Simulation summary

crystal & space group & system & functional & remark & E_form [eV/atom] \\
\hline
FeLiN & Pmn21, no. 31 & - & HSE & doubtful: it includes the strain energy of another functional's geometry & 0.12 \\
Co5Mn6Pt & Immm, no. 71 & - & SevenNet-0 (machine-learned potential) & - & -0.05 \\
Br2Cl4MoRb2 & I4/mmm, no. 139 & - & r²SCAN & - & -1.64 \\
BFe2Mn & I-4, no. 82 & - & GGA-PBEsol & - & -0.28 \\
GaLiSSe & I212121, no. 24 & - & PET-MAD-S 1.6+D3(BJ) (machine-learned potential) & - & -1.17 \\
Co2FeNb3Ti6 & Cmmm, no. 65 & - & GGA-PBEsol & - & -0.19 \\
BGa5N6 & P-62m, no. 189 & - & rev-vdW-DF2 & - & -0.30 \\
CdMgS3Zn & Cm, no. 8 & - & GGA-PBEsol & - & -0.96 \\
HISeZr & R3m, no. 160 & two-dimensional crystal, 1-layer slab & rev-vdW-DF2 & - & -1.06 \\
Au2LaNi & Cmcm, no. 63 & - & BLYP & doubtful: it includes the strain energy of another functional's geometry & -0.65 \\
TiNb2Si5Ge & C2 & - & r²SCAN & - & -0.50 \\
Al5Ni2Pt2Rh & P4/mmm, no. 123 & - & SOGGA & doubtful: it includes the strain energy of another functional's geometry & -0.85 \\
I6Mg2V & C2/m, no. 12 & two-dimensional crystal, 1-layer slab & MACE-MPA-0+D3(BJ) (machine-learned potential) & - & -1.12 \\
AgBaSi & P63/mmc, no. 194 & - & MS0 & doubtful: it includes the strain energy of another functional's geometry & -0.27 \\
Cs2CaICl3 & Immm & - & PET-MAD-S 1.6 (machine-learned potential) & - & -2.33 \\
Sr3PdP4 & Immm & - & SevenNet-0 (machine-learned potential) & - & -0.97 \\